| formula | symmetry | case | method | lattice constant a [Å] | lattice constant b [Å] | lattice constant c [Å] | density [g/cm³] | mean distance to the nearest neighbour [Å] | shortest distance from Ge to its first shell of neighbours [Å] |
|---|---|---|---|---|---|---|---|---|---|
| Ni2GeSi | No. 25 | +3% strain applied along the [100] axis | PBEsol | 3.164 | 3.229 | 14.21 | 7.485 | 2.320 | 2.366 |